Computed values

CH adsorbed on the mixed aluminum/scandium-terminated (111) face of Al3Sc already covered with 14.6 nitrogen atoms per square nanometer, 1.16 nm² cell by r2SCAN+rVV10//rev-vdW-DF2 (remark: the same calculation in rev-vdW-DF2 missed its lab check on clean surfaces; the surface itself rearranges; the layer rearranges into a lower form than its reference; the layer has a lower arrangement that the search missed; may include a further rebuilding of the surface) -> formation energy relative to CH4(g) and H2(g) 0.78 eV, adsorption energy penalty vs. the clean surface (positive = weaker binding) -0.54 eV
CHCHC adsorbed on the Si-terminated TaSi2(10-12) surface by optB88-vdW//rev-vdW-DF2 (remark: the same calculation in rev-vdW-DF2 missed its lab check; the surface itself rearranges) -> formation energy relative to CH4(g) and H2(g) 2.55 eV
cyclo[CCHCHCH(O)CHCH]* on Mo(110) by rev-vdW-DF2 (remark: this method missed its lab check) -> formation energy w.r.t. H2O(g) + CH4(g) + H2(g) 4.66 eV
N on O's site in amorphous In-Ga-Zn oxide (In:Ga:Zn = 2:2:1), at an O site originally bonded to Ga at 1.84 Å, Zn at 2.02 Å, In at 2.09 Å, Fermi level at the conduction band minimum, against ½N2 and ½O2 by HSE06 (relaxed in HSE06) (remark: a learned potential made the glass; not checked against measurements, and a related check on crystals missed; one site in one model) -> charged-state formation energy (q = +1) 5.52 eV, charged-state formation energy (q = 0) 4.55 eV, charged-state formation energy (q = -1) 4.18 eV
interstitial O in amorphous In-Ga oxide (In:Ga = 1:1), at a site where it rests at charge 0 as a peroxide ion, with O bonded to Ga at 1.93 Å, Ga at 1.94 Å, and O bonded to Ga at 1.98 Å, In at 2.15 Å, Fermi level at the conduction band minimum, against ½O2 by HISS (remark: a learned potential made the glass; not checked against measurements, and a related check on crystals missed; a single hole may be bound too weakly; one site in one model; includes a lasting rearrangement of the glass) -> charged-state formation energy (q = -1) -0.31 eV
interstitial F in amorphous In-Ga-Zn oxide (In:Ga:Zn = 2:1:3), at a site where it rests at charge -1 as a fluoride ion, with F bonded to Zn at 1.94 Å, In at 2.35 Å, Fermi level at the conduction band minimum, against ½F2 by DD-PBE0 (remark: a learned potential made the glass; not checked against measurements; one site in one model) -> charged-state formation energy (q = -1) -3.17 eV
single Cl-for-O substitution in an amorphous oxide with cation composition In:Ga:Zn = 1:1:4, mean over sites, Fermi level at the conduction band minimum, against ½Cl2 and ½O2 by HSE06 (relaxed in HSE06) (remark: a learned potential made the glass; not checked against measurements) -> charged-state formation energy (q = +1) 1.51 eV
CHC adsorbed on Al-terminated RuAl(100) by RPBE//rev-vdW-DF2 (remark: the same calculation in rev-vdW-DF2 missed its lab check) -> formation energy relative to CH4(g) and H2(g) 3.94 eV
[Rh(cyclo-CCHCHCHCH)(CO)2] adsorbed on the (111) surface of rhodium by optB88-vdW//rev-vdW-DF2 (remark: the same calculation in rev-vdW-DF2 missed its lab check; a ligand is bound by another atom than usual) -> formation energy ΔE_f with respect to solid rhodium and gaseous CH4, H2O and H2 6.60 eV
O interstitial defect in amorphous InGaZnO4, at a site where it rests at charge 0 as a peroxide ion, with O bonded to Ga at 1.85 Å, In at 2.28 Å, In at 2.29 Å, and O bonded to Zn at 1.96 Å, In at 2.22 Å, Fermi level at the conduction band minimum, against ½O2 by r²SCAN (remark: a learned potential made the glass; not checked against measurements, and a related check on crystals missed; a single hole may be bound too weakly; one site in one model) -> charged-state formation energy (q = -1) 0.42 eV
OH adsorbed on Al-terminated Al3Ta(110) by r2SCAN+rVV10//rev-vdW-DF2 (remark: the same calculation in rev-vdW-DF2 missed its lab check) -> formation energy relative to H2O(g) and H2(g) -1.54 eV
one N atom replacing one O atom in amorphous In-Zn oxide (In:Zn atomic ratio 1:3), at an O site originally bonded to Zn at 1.93 Å, Zn at 1.96 Å, In at 2.17 Å, Zn at 2.19 Å, Fermi level at the conduction band minimum, against ½N2 and ½O2 by DD-PBE0 (remark: a learned potential made the glass; not checked against measurements, and a related check on crystals missed; a single hole may be bound too weakly; one site in one model) -> charged-state formation energy (q = 0) 4.49 eV
near-interfacial V_O in an amorphous HfO2/InGaZn4O7 bilayer, both layers amorphous, 5.5 Å into the amorphous InGaZn4O7 from interface 1, at a site bonded to 1 In + 3 Zn, Fermi level at the VBM of amorphous InGaZn4O7, against O2 molecules by HISS (remark: one site in one model; not checked against measurements) -> ΔH_f (q = 0) 4.17 eV
Ni(CH2CHCH2)(CH2CHCH) on the Ni/Si-terminated (111) surface of NiSi by rev-vdW-DF2 (remark: this method missed its lab check) -> formation energy referenced to solid Ni and gas-phase CH4 and H2 4.01 eV
cyclo[C(CHC)CCCHCHCH]* on Ru(10-11) by optB88-vdW//rev-vdW-DF2 (remark: the same calculation in rev-vdW-DF2 missed its lab check) -> formation energy relative to CH4(g) and H2(g) 7.24 eV
chlorine substituting for oxygen in amorphous Ga2O3, at an O site originally bonded to Ga at 1.86 Å, Ga at 1.86 Å, Ga at 1.89 Å, Fermi level at the conduction band minimum, against ½Cl2 and ½O2 by HSE06 (remark: a learned potential made the glass; not checked against measurements; one site in one model; may include the glass's own relaxation; includes a lasting rearrangement of the glass) -> charged-state formation energy (q = +1) 3.68 eV, charged-state formation energy (q = -1) 3.77 eV